Task: estimate the PBEsol result for BaMgSbF (space group P4/nmm).
Answer: wavenumber of the lowest-lying optical phonon at the Brillouin zone centre (negative if imaginary) 65.71 cm^-1